Simulation summary

Crystal & Case & Functional & Remark & Shortest bond from adsorbate N to surface Ir [Å] & N-H bond length within the adsorbate [Å] \\
\hline
NH2 adsorbed on Ir(111) precovered with 1.9 (Cp) per nm² & 1.61 nm² cell & rev-vdW-DF2 & the layer rearranges into a lower form than its reference & 2.11 & 1.02 \\